First-principles data

DFT (PBEsol) gives HgPb3SnSe5 [Cm, No. 8] (remark: doubtful: the cell and its end members may not have kept one structure) an energy of mixing from Sn4HgSe5 and Pb4HgSe5 in the C2/m structure of 1.659 meV/atom.